Within rev-vdW-DF2, gaseous Cu(C8H14NO)2 (C8H14NO has SMILES CC([O-])=CC(C)=NC(C)C) (from the crystal with space group C2/c, 2 formula units per primitive cell) is found to have a total dipole moment μ_tot of 1.77 D, a lowest harmonic vibrational wavenumber of 30 cm^-1, an average Cu-O bond distance of 1.944 angstrom and an average Cu-N bond distance of 1.963 angstrom.

gaseous InCl2(OAc) was studied in PBE0-D3(BJ), where its molecular dipole equals 3.50 D, its energy of the highest occupied molecular orbital equals -9.13 eV, its calculated HOMO-LUMO separation equals 7.02 eV, its zero-point vibrational energy equals 141.1 kJ mol⁻¹, its standard molar entropy at 298 K equals 415 J/(mol K) and its harmonic vibrational frequency of the most intense IR band equals 1520 cm^-1.

gaseous Ir(HCOO)(CO)3 was studied in ωB97X-D3(BJ), where its μ_tot equals 2.27 D.

gaseous NbOCl3 (name: trichlorooxoniobium) was studied in ωB97M-V without VV10//ωB97X-D3(BJ), where its μ_tot equals 1.01 D.